At the HSE06 ΔSCF level, an N atom (bonded to 4 Ga at 1.93 to 1.95 Å; 1.6 Å into the GaN from the interface at the Ga face (0001) of GaN) in a stack of Al₂SiO₅/GaN(0001) (remark: atoms' shifts narrowly missed their lab check; one small model of the interface) shows a N 1s core-electron binding energy shift (ΔCEBE), with the GaN interior average set to zero of 0.12 eV. According to rev-vdW-DF2 with HSE06 band edges, the Fᵢ defect in wurtzite cadmium selenide (with the pure elements as reservoirs) (remark: a lower state may be missing; not checked against measurements) has a formation energy (E_F = E_g/2) of -1.97 eV and a thermodynamically stable charge state at E_F = E_VBM + E_g/2 of -1 e.